Crystal & Space group & Case & Functional & Remark & Result \\
\hline
cubic NZr & Fm3̄m, #225 & uniaxial tension along [111] superimposed on a constant hydrostatic tensile stress of 2 GPa, other stress components relaxed, stress and strain relative to the hydrostatic state & DFT-r2SCAN & - & ρv² of the slowest elastic wave at 15% elongation 57.6 GPa; ρv² of the slowest elastic wave at 17.5% elongation 33.8 GPa \\
hexagonal Si₂Ta & P6₂22, #180 & C40 structure, uniaxial tension along [101̄0], all other stress components relaxed & DFT-r2SCAN & - & ρv² of the slowest elastic wave at 12.5% elongation 47.5 GPa \\
tetragonal Al₃Ta & I4/mmm, #139 & D022, uniaxial [100] tension under a fixed hydrostatic pressure of 8 GPa, all other stress components relaxed, stress and strain taken as increments from the hydrostatic state & DFT-r2SCAN & - & ρv² of the slowest elastic wave at 10% elongation 57.8 GPa; ρv² of the slowest elastic wave at 12.5% elongation 37.9 GPa \\
cubic BeTe & F4̄3m, #216 & under (111)[112̄] shear, all other stress components relaxed & DFT-r2SCAN & - & lowest Christoffel eigenvalue ρv² over all propagation directions at 38.5% shear strain 5.8 GPa \\
cubic GaSb & F4̄3m, #216 & tensile loading in the [211] direction, uniaxial stress state & DFT-r2SCAN & - & ρv² of the slowest elastic wave at 17.5% elongation 8.3 GPa \\
hexagonal BeO & P6₃mc, #186 & wurtzite-type, stretched along [101̄0] with transverse and shear stresses relaxed to zero & DFT-r2SCAN & - & ρv² of the slowest elastic wave at 12.5% elongation 80.6 GPa \\
GaP & P63mc & wurtzite structure, in tension along [0001], other stresses relaxed & DFT-r2SCAN & - & ρv² of the slowest elastic wave at 12.5% elongation 29.1 GPa \\
P & Cmce & black-phosphorus-type structure, axes a < c < b, in tension along [100], other stresses relaxed & r2SCAN+rVV10 & past the first instability in r2SCAN+rVV10 & ρv² of the slowest elastic wave at 22.5% elongation 10.6 GPa \\